Simulation summary

KZnAs [P-6m2] was studied in DFT-PBEsol, where its enthalpy of formation equals -0.43 eV/atom.
Within DFT-r2SCAN, PdPtAgGa [No. 139] (+2% biaxial (001) strain at constant perpendicular cell length) is found to have a computed energy gap of 0.00 eV.
Within DFT-PBEsol, Ba₃SrHf₂Se₈ [No. 5] is found to have a G_VRH of 11.19 GPa, an E_VRH of 29.61 GPa, a maximum zone-centre phonon frequency ω_max of the modelled cell of 245.3 cm^-1, a Hill-averaged Poisson ratio of 0.323, a vL (polycrystal) of 2.799 km s⁻¹ and a transverse sound velocity vt of the polycrystalline aggregate of 1.431 km s⁻¹.
Within DFT-PBEsol, AuGa [No. 62] is found to have a lowest Γ-point phonon frequency excluding acoustic modes (imaginary reported as negative) of 49.91 cm^-1.
TaIrCu₄ [No. 216] was studied in DFT-PBEsol, where its Hill-averaged Poisson ratio equals 0.314, its vL (polycrystal) equals 5.162 km s⁻¹, its transverse sound velocity vt of the polycrystalline aggregate equals 2.689 km s⁻¹ and its Debye temperature (elastic) equals 386.8 K.
Within r2SCAN+D3(BJ), HgSb₂Se₂Cl₂ [No. 12] (remark: doubtful) is found to have a hole conductivity effective mass (directional harmonic mean) of 2.390 m₀.
Within DFT-PBEsol, Zn₂SiGeSb₄ [No. 82] is found to have an enthalpy of formation of 0.04 eV/atom.
CaNi₃ZnAl [No. 10] (-0.5% strain applied along the [100] axis) was studied in DFT-PBEsol (remark: without LO-TO splitting), where its ω_max(Γ) equals 374 cm^-1.
Within DFT-r2SCAN, CsHF [C2/m] (at 4.5 GPa) is found to have a computed smallest direct gap of 6.151 eV.
HfTi₃Si₂ [No. 164] was studied in DFT-PBEsol, where its cell volume per atom equals 15.5 Å³/atom.
Within PET-OMat-S (machine-learned potential), HgBeZn₂S₄ [No. 160] is found to have an elastic tensor component C44 of 26.33 GPa, a Hill-averaged Poisson ratio of 0.311, a vL (polycrystal) of 4.651 km s⁻¹, a transverse sound velocity vt of the polycrystalline aggregate of 2.437 km s⁻¹ and a Debye temperature (elastic) of 297.9 K.
Ti₃MoCN [No. 44] was studied in DFT-PBEsol, where its average DOS within approximately ±0.2 eV of the Fermi level equals 0.486 states/eV per atom, its G_VRH equals 105.8 GPa, its E_VRH equals 269.4 GPa, its direction-averaged Drude plasma frequency equals 3.270 eV, its direction-averaged ρλ equals 16.24 10⁻¹⁶ Ω m² and its Hill-averaged Poisson ratio equals 0.273.